r2SCAN meta-GGA predicts that an O atom (bonded to 3 In and 1 Ga; 2.48 Å from the defect) at an O vacancy holding two H (charge 0; as two H on metals; the missing O was bonded to 2 Ga; nearest metals Ga at 1.7 Å, Ga at 1.9 Å, Ga at 2.6 Å, In at 3.4 Å and In at 3.5 Å) in amorphous In-Ga-O with In:Ga = 1:2 (remark: not checked against measurements; a learned potential made the glass; includes a lasting rearrangement of the glass; with the core hole its sign may differ) has an initial-state O 1s binding-energy shift (relative to its element's mean in the defect-free film) of 0.49 eV and an initial-state O 1s binding-energy shift (relative to the same atom without the defect) of -0.09 eV.

optB86b-vdW on r2SCAN geometries predicts that Li migration by the interstitial mechanism in TaB2 [P6/mmm] (remark: not checked against measurements) has a migration barrier (within the (001) plane) of 1.16 eV, a migration barrier (in all three dimensions) of 1.88 eV, a solution energy at the highest saddle (against bulk Li) of 6.95 eV, an energy of the true interstitial above the lowest form, where it takes a host atom's site of 0.79 eV and a migration barrier as a true interstitial, never resting on a host atom's site of 0.39 eV.

r2SCAN+rVV10 predicts that one Hf atom on free-standing monolayer 1H-MoSe2 with O in place of one Se of the upper face (remark: this method missed its lab check; at its deepest site the atom has taken the place of one Mo, which it pushed off; a lower state that displaces an atom of the sheet isn't counted) has a binding energy (at its deepest site, against the free atom, positive if bound) of 4.64 eV, an energy relative to bulk Hf (at its deepest site) of 2.05 eV and an energy relative to an adatom on the pristine sheet (at its deepest site) of -2.32 eV.

HSE06 hybrid DFT predicts that an O vacancy with added H and F near the interface of amorphous Al2O3 on β-Ga2O3(-201) (at a depth of 1.1 Å in amorphous Al2O3 from interface 1) (remark: one site in one model; its depth differs with its charge; not checked against measurements) has a binding energy (positive if bound) relative to a free H atom and a free F atom (Fermi level at the CBM of β-Ga2O3) of 7.93 eV.

r2SCAN meta-GGA predicts that an O atom (bonded to 2 Ga and 1 Zn; 2.69 Å from the defect) at an O vacancy (charge 0; the missing O was bonded to 3 Ga; nearest metals Ga at 1.5 Å, Ga at 1.7 Å, Ga at 2.4 Å, Ga at 3.1 Å and Ga at 3.4 Å) in amorphous Ga-Zn-O with Ga:Zn = 5:1 (remark: such values missed their lab check; a learned potential made the glass) has a quadrupole coupling C_Q of ¹⁷O of 5.15 MHz and a field-gradient asymmetry η of 0.69.

rev-vdW-DF2 gives a bilayer of GaSe-type In2SSe (Se-In-In-S from the bottom) on GaSe-type In2SSe (S-In-In-Se from the bottom) midway between AbbA BccB and AbbA CaaC stacking (sites lettered from the bottom, anions in capitals) (remark: not checked against measurements; sensitive to the choice of valence shells) an energy relative to AbbA BccB stacking of 17.64 meV per unit cell and an interlayer spacing between the facing atomic planes of 3.172 Å.

HSE06 on r2SCAN geometries gives nitrogen impurity on a germanium site at a pure-edge Lomer dislocation in Ge [Fd-3m, cubic] (Burgers vector 1/2⟨110⟩, line along ⟨110⟩, glide plane (001), core structure: 5/7 ring, one defect per 16.1 Å of line) (remark: not checked against measurements; an electronic state is unsure; the crystal between the cell's cores is strongly sheared) a most stable charge state (at the core, Fermi level 12% of the way up the gap) of 1 e, a most stable charge state (in the bulk, Fermi level 12% of the way up the gap) of 1 e, a transition level above the bulk valence band (+1/0, in the bulk) of 0.34 eV and a transition level above the bulk valence band (0/-1, in the bulk) of 0.36 eV.

DFT (PBEsol) gives an atomic B adsorbate on the (111)-oriented surface of Cu [Fm-3m, cubic] (B adsorbed at the A-type step (close-packed, square microfacet) of unreconstructed (557), terrace width 12.4 Å, 7.6 Å of step per B, coordinated to 2 Cu at the step foot and 2 Cu at the step edge) (remark: converged only to about 0.04 eV) a change in the work function from the clean surface's of 0.14 eV.

r2SCAN meta-GGA gives F occupying the oxygen site in amorphous 1:3:6 In-Ga-Zn oxide (first coordination shell of the O site before defect formation: Ga 1.85 Å, Zn 1.96 Å, Zn 2.05 Å, In 2.63 Å) (remark: a learned potential made the glass; not checked against measurements; one site in one model) a Fermi level, counted upwards from the conduction band minimum, at which the ion takes two electrons and parts into a neutral O vacancy and a distant ion (charge +1) of 0.58 eV.

LAK on r2SCAN geometries gives an O atom (bonded to 4 In; 3.37 Å from the defect) at an O vacancy holding two H (charge 0; as two H on metals; the missing O was bonded to 3 In and 1 Ga; nearest metals Ga at 2.1 Å, In at 2.2 Å, In at 2.2 Å, In at 2.3 Å and In at 3.6 Å) in amorphous In-Ga-O with In:Ga = 3:1 (remark: such values missed their lab check; a learned potential made the glass) a quadrupole coupling C_Q of ¹⁷O of -1.72 MHz.

harmonic transition-state theory on rev-vdW-DF2 gives *CoH(PF3)4 decomposition to *CoH(PF3)3 + *PF3 over the Si-terminated (111) facet of CoSi2 already covered by 6.1 Co adatoms per nm² (1.49 nm² of surface per periodic cell) (remark: this method missed its lab check on clean surfaces' barriers; an adsorbed state may be short-lived; the program warned about an electronic state; no saddle, as the path falls straight to the products; may be too fast, as any rise to the separated fragments isn't counted; further bonds break past the saddle) a log10 of the forward rate constant in s⁻¹ (200 °C) of 10.6, a log10 of the forward rate constant in s⁻¹ (300 °C) of 10.5 and a log10 of the forward rate constant in s⁻¹ (400 °C) of 10.5.

r2SCAN ΔSCF on r2SCAN+rVV10 geometries predicts that an O atom (in OH; bonded to H, and to C of the surface) of reacted H2O (split into OH (on C) and H (on C)) on clean diamond(100)-(2×1) surface with symmetric dimers (adsorbed at a surface density of 0.99 × 10¹⁴ per cm²) (remark: not checked against measurements; other products may be lower) has a core-level O 1s binding-energy shift (relative to O bonded to 2 H in gaseous H2O) of -1.77 eV, an initial-state part of the O 1s shift (relative to O bonded to 2 H in gaseous H2O) of 1.16 eV and a final-state (screening) part of the O 1s shift (relative to O bonded to 2 H in gaseous H2O) of -2.93 eV.

r2SCAN ΔSCF on HSE06 geometries predicts that a Si atom (bonded to 1 H at 1.48 Å, 2 Si at 2.32 to 2.33 Å and 1 Ge at 2.38 Å; bonded to the added H; 1.6 Å into the Si0.75Ge0.25 from the Si0.75Ge0.25/SiO2 interface at the channel's upper face) at a Si vacancy with added 2 H (charge 0; 2.5 Å into the Si0.75Ge0.25 from the Si0.75Ge0.25/SiO2 interface at the channel's upper face) in a stack of HfO2/SiO2/strained-Si0.75Ge0.25(001) stack (Si in-plane lattice parameter) (remark: atoms' shifts narrowly missed their lab check; one small model of the interface; the alloy is an ordered stand-in; the frozen core made Si's shifts 12% too large in test molecules) has a core-level Si 2p binding-energy shift (relative to the mean line inside the Si0.75Ge0.25 without the defect) of -0.15 eV.

a mean-field microkinetic model on optB88-vdW//rev-vdW-DF2 (worse than guessing on published processes) predicts that thermal ALD of CoAl on Al/Co-terminated CoAl(110) from CoCp2, then AlH(CH3)2 (doses: 10 Pa for 2 s then 100 Pa for 10 s, with 5 s purges) (remark: this model missed its lab check; the model has no sink for the precursor's carbon, so any that stays limits growth; no growth of CoAl, with solid C favoured; that may be false, as this functional puts deposition too far uphill) has a net Al growth per cycle (400 °C) of 0.031 atoms/nm² and a net Co growth per cycle (400 °C) of 0.00 atoms/nm².

PBEsol on HSE06 geometries gives Co on Al's site in wurtzite AlN [P63mc] (charge +1, spin 5/2, about C3v symmetry, nucleus: N with 1 Co at 1.90 Å and 3 Al at 1.92 Å, 1.9 Å from the atom with the most spin, mean of 4 alike) an isotropic ¹⁴N hyperfine coupling a of 4.59 MHz, an axial ¹⁴N hyperfine coupling b (A∥ = a + 2b) of 1.25 MHz, a quadrupole coupling eQVzz/h of ¹⁴N of 0.63 MHz and a net spin on the atom (in its Voronoi cell) of 0.374 electrons.

r2SCAN+rVV10 predicts that the etch step (*Ge)(*Si)(*SiH)Ge(OH) + H2O(g) + H2O(g) → (*Ge)(*Si)Ge(OH)2 + *SiH2 + H2O(g) (H2O breaking the Ge-Si dimer bond, with a second H2O as the proton's relay) on Si0.5Ge0.5(100)-(2×1), with one H on each dimer atom (at the Ge that starts bonded to O at 1.81, Si at 2.40, Si at 2.48 and Ge at 2.45 Å, whose 2.48 Å bond breaks, 1.22 nm² cell) (remark: one random arrangement of the alloy; the saddle covers only part of the step) has a change in the cell's outward dipole (at the transition state, from the surface before the step) of 0.17 e Å, a Hirshfeld charge of the reacting Ge atom (at the transition state) of 0.31 e and a Hirshfeld charge of the reacting Si atom (at the transition state) of -0.07 e.

r2SCAN-D4/SMD//B3LYP-D4 predicts that H3PO4-promoted Si–N bond cleavage by H2O in aqueous solution at a SiH-NH corner of the silicon nitride model cage Si4(NH)6 (H on the other corners) (3 additional explicit water molecules, 1 M etchant, associative mechanism) (remark: this method missed its lab check; no saddle was found, so a constrained structure stands in for it) has a Gibbs energy of the first transition state relative to the separated reactants (Si-O forms, 25 °C) of 3.9 kJ/mol.

DFT (PBEsol) predicts that the band of the symmetric C-H stretch of CH3 bonded to Si (3 modes per cell) at the reacting site before the step O-SiMe3* + TiCl4 → O-TiCl3* + SiMe3Cl (earlier: SiMe3(NMe2) binds at O-H and loses NMe2 as HNMe2) on hydroxylated (0001) surface of α-Al2O3 at a bridging OH coverage of 15.3 nm⁻² (cell covering 1.4 square nanometres) (remark: such values missed their lab check in r2SCAN+rVV10) has a harmonic wavenumber (intensity-weighted mean) of 2936 cm-1.

r2SCAN meta-GGA gives Mg incorporated on the Hf sublattice (Mg_Hf) in HfN [Fm-3m, cubic] (remark: not checked against measurements) a solution energy (against bulk Mg and bulk Hf) of 0.58 eV.

RPBE gives fluorine diffusion in the W lattice (remark: the same calculation in r2SCAN missed its lab check) an activation energy including any defect formation of 1.14 eV.

r2SCAN meta-GGA predicts that interstitial F (F_i) diffusion in N5Ta4 [I4/m, tetragonal] (F kicks out N and takes its lattice site en route) (remark: not checked against measurements; the barrier for three-dimensional diffusion is at rougher settings; one hop wasn't confirmed by a DFT saddle, so a barrier may be higher) has a migration barrier for diffusion in three dimensions (without zero-point energy) of 3.55 eV and a migration barrier for diffusion in three dimensions (with zero-point energy) of 3.55 eV.

harmonic transition-state theory on r2SCAN+rVV10//rev-vdW-DF2 predicts that the reaction MoCl5* → MoCl4* + Cl* on Mo(110) precovered with 10.7 Si per nm² (1.12 nm² cell) (remark: the same calculation in rev-vdW-DF2 missed its lab check on clean surfaces' barriers; an adsorbed state may be short-lived; it may split as it lands; no saddle, as the path falls straight to the products; may be too fast, as any rise to the separated fragments isn't counted) has a log10 of the forward rate constant in s⁻¹ (200 °C) of 8.4, a log10 of the forward rate constant in s⁻¹ (300 °C) of 9.1 and a log10 of the forward rate constant in s⁻¹ (400 °C) of 9.6.

PBEsol ΔSCF on r2SCAN+rVV10 geometries predicts that a Si atom (in C4H12NSi; bonded to 2 H and N, and to N of the surface) of the adsorbed product of the step SiH2(NEt2)2 → SiH2(NEt2)* + NEt2* on clean TiN(100) (adsorbed at a surface density of 0.86 × 10¹⁴ per cm²) (remark: not checked against measurements; the program warned about the relaxation's electronic state; the product may have lower forms; the hole is probably overscreened in this small cell) has a core-level Si 2p3/2 binding-energy shift (relative to Si bonded to 2 H and 2 N in gaseous SiH2(NEt2)2, after adding the adsorbate-free surface's work function) of -1.32 eV.

r2SCAN+rVV10 gives the reaction O-H* + Ge(OEt)4 → O-Ge(OEt)3* + EtOH (first ligand exchange) on α-cristobalite SiO2(101) with 4.9 single silanols per nm² (1.63 nm² cell) (remark: not checked against measurements) an adsorption energy before reaction (negative if bound) of -1.37 eV, a reaction energy (from the separated reactants to the separated products) of -0.88 eV and a reaction energy (from the separated reactants to the separated products, at the best site found) of -1.00 eV.

DFT (PBEsol) predicts that one Ag adatom on monolayer WSe2 stretched biaxially by 3% (remark: the same calculation in r2SCAN+rVV10 missed its lab check on barriers) has a hopping diffusion barrier in the easiest direction of 0.081 eV.

binary-encounter-Bethe (BEB) theory on G0W0 levels//ωB97X-D3(BJ) gives gaseous Si(OMe)2(OtBu) (name: (tert-butoxo)dimethoxosilicon) (remark: not checked against measurements) an electron energy at the peak of the ionization cross section of 78 eV.

r2SCAN+rVV10 gives an adsorbed Co 3-mer on clean rutile-type TiO2(110) (no chemical reaction with the support) (remark: this method missed its lab check; an atom lies within the surface; the lowest form lies wholly beneath the top layer; the two forms lie at unlike depths, so it's no preference of shape; depends on the slab's thickness) an energy of the heaped or upright form less the flat-lying form of 0.77 eV.

HISS gives the Li–Mg complex (Li_Ga–Mg_Ga) in wurtzite GaN [P6_3mc, hexagonal] (total magnetic moment 2 μB for q = +1 and 1 μB for q = 0) (remark: the same atoms are lower as another defect; such barriers missed their lab check, and real ones can be far lower) a classical capture barrier from the configuration-coordinate curves (electron capture at charge +1) of 0.94 eV, a Marcus capture barrier (electron capture at charge +1) of 0.90 eV, a classical capture barrier from the configuration-coordinate curves (hole capture at charge 0) of 0.01 eV and a Marcus capture barrier (hole capture at charge 0) of 0.01 eV.

harmonic transition-state theory on r2SCAN+rVV10//rev-vdW-DF2 predicts that Ru(CO)5* → Ru(CO)4* + CO* on Ru(0001) precovered with 10.1 O atoms/nm² (1.59 nm² of surface per periodic cell) (remark: the same calculation in rev-vdW-DF2 missed its lab check on clean surfaces' barriers; may be too fast, as any rise to the separated fragments isn't counted) has a log10 of the reaction probability per collision from the gas (300 °C, if the layer doesn't block it) of 0.0.

r2SCAN meta-GGA predicts that O interstitial at the Ga-core 30° Shockley partial dislocation in GaSb [F-43m, cubic] (Burgers vector 1/6⟨112⟩, line along ⟨110⟩, glide plane (111), core structure: glide set, with its core atoms paired along the line, one defect per 17.3 Å of line) has a distance from O to its nearest atom (in the bulk, charge 0) of 1.81 Å, a Löwdin charge of O (in the bulk, charge 0) of -0.79 e and a relaxation volume (in the bulk, charge 0) of 14.4 Å³.

RPBE//rev-vdW-DF2 predicts that F adatom on F-precovered (15.0 per nm²), Al-terminated Al3Ti(110) (1.4 nm² of surface per periodic cell) (remark: the same calculation in rev-vdW-DF2 missed its lab check on clean surfaces; the surface itself rearranges; the layer rearranges into a higher form than its reference, and a lower one may exist; an adsorbed state may be short-lived; the layer has a lower arrangement that the search missed; may include a further rebuilding of the surface) has an adsorption energy (negative if bound) of -4.52 eV and a change in adsorption energy from the clean surface (positive if weaker) of 0.41 eV.

r2SCAN+rVV10 gives an isolated slab with 5 metal-atom layers built from bulk P42/nmc HfO2 in the (101) orientation (indices w.r.t. 3.6×3.6×5.2 Å cell, O swapped for 2 F on both sides, 4× per side per 45 Å²) (remark: not checked against measurements; it may have no barrier to the lower form; only metastable; the k-mesh can miss a band edge) an ionisation energy (mean of both faces) of 8.40 eV and an electron affinity (mean of both faces) of 3.56 eV.